DFT results

Task: estimate the r2SCAN+rVV10 result for CsRa2I5 [Immm].
Answer: electron density of states mass 0.85 m_e, effective density of conduction states at 300 K 2e+19 per cm³, distance to the next conduction band 0.15 eV, hole mass 11 m_e, hole density of states mass 9.9 m_e and effective density of valence states at 300 K 7.8e+20 per cm³

Task: estimate the r2SCAN+rVV10 result for MgSb4Se7 [C2/m].
Answer: electron density of states mass 0.18 m_e, effective density of conduction states at 300 K 1.9e+18 per cm³, distance to the next conduction band 0.32 eV, hole mass 0.46 m_e, hole density of states mass 0.61 m_e and effective density of valence states at 300 K 1.2e+19 per cm³

Task: estimate the r2SCAN+rVV10 result for Rb2Ag2PdCl6 [C2/m].
Answer: electron density of states mass 7.1 m_e, effective density of conduction states at 300 K 4.7e+20 per cm³, distance to the next conduction band 2.36 eV, hole mass 2.7 m_e, hole density of states mass 3.4 m_e and effective density of valence states at 300 K 1.6e+20 per cm³

Q: What does r2SCAN+U give for Mg30AlVO32 [P4/mmm]?
A: The electron density of states mass is 0.96 m_e, the effective density of conduction states at 300 K is 2.4e+19 per cm³, the distance to the next conduction band of its spin is 1.31 eV, the hole mass is 6.4 m_e, the hole density of states mass is 7.0 m_e and the effective density of valence states at 300 K is 4.7e+20 per cm³.